monoclinic CuMoSi2 in No. 8 by DFT-r2SCAN => net spin moment 0.00 μB/atom
cubic MnTiSc2 in No. 225 by DFT-r2SCAN => net spin moment 0.10 μB/atom
rhombohedral TaHfCuTe5 in No. 160 by r²SCAN+rVV10 (remark: the magnetic order is undecided) => net spin moment 0.00 μB/atom
Ni2GaAs in Pmn21 by r²SCAN+rVV10 => net spin moment 0.00 μB/atom
orthorhombic Rb5CsTe3 in No. 62 by HSEsol => net spin moment 0.00 μB/atom
rhombohedral SnHfO3 in No. 148 by DFT-r2SCAN => net spin moment 0.00 μB/atom
cubic strontium metasilicate in No. 221 by DFT-r2SCAN => net spin moment 0.00 μB/atom
WIr in Pnma by DFT-r2SCAN => net spin moment 0.00 μB/atom
hexagonal Fe7Co3SbO16 in No. 186 by r²SCAN+U => net spin moment 0.96 μB/atom
hexagonal SnGaSbSe5 in No. 186 by r²SCAN+rVV10 => net spin moment 0.00 μB/atom
orthorhombic MoRuScMgBa4O12 in No. 59 by r²SCAN+U+rVV10 => net spin moment 0.00 μB/atom
orthorhombic FeMgO2 in No. 70 by r²SCAN+U => net spin moment 0.00 μB/atom
monoclinic Sn2In2O5 in No. 13 by r²SCAN+rVV10 => net spin moment 0.00 μB/atom
Na3Cd4SbS8 in P-43m by r²SCAN+rVV10 => net spin moment 0.00 μB/atom
orthorhombic MgSrGe in No. 62 by DFT-r2SCAN => net spin moment 0.00 μB/atom
hexagonal Rh3MnSb4 in No. 194 by r²SCAN+rVV10 => net spin moment 0.00 μB/atom